At the DFT (PBE) level, SnGeS2 [P4/mmm] shows a crystallographic density D$_x$ of 4.679 g/cc, an average nearest-neighbor distance ⟨d$_{NN}$⟩ of 2.828 angstrom, an a of 4.003 angstrom, a c of 5.657 angstrom and a mean bond length between the S site and its 6 nearest neighbours of 2.830 angstrom.